DFT results

[r2SCAN] platinum interstitial in amorphous Ni60Nb40, atom relaxed after insertion at the largest voids, unweighted mean over sites (remark: a learned potential made the glass): Bader charge of Pt (at the easiest hop's saddle) = -1.17 e, Bader volume of Pt (at the easiest hop's saddle) = 19.7 Å³, magnetic moment of Pt (at the easiest hop's saddle) = 0 μB, distance from Pt to its nearest atom (at the easiest hop's saddle) = 2.44 Å